{"formula": "amorphous InGaZnO4 of low density (4.75 g/cm³)", "case": "In atom (with a share of the trapped electrons; neighbours O at 2.21, 2.24 and 2.26 Å; nearest metal Zn at 2.76 Å; 3.15 Å from the defect) at interstitial H (charge -1; as a hydroxyl; nearest metals In at 2.6 Å, Zn at 2.7 Å, In at 2.7 Å, Ga at 3.0 Å and Ga at 3.1 Å)", "xc": "r²SCAN", "remark": "not checked against measurements; a learned potential made the glass; metals trap two of the electrons, and in HSE06 such forms are almost never as stable as charge +1; without the cell's charged background, about 0.2 eV higher per unit of positive charge; with the core hole its sign may differ", "initial-state In 1s binding-energy shift (relative to its element's mean in the defect-free film) [eV]": 0.40, "initial-state In 1s binding-energy shift (relative to the same atom without the defect) [eV]": 0.36}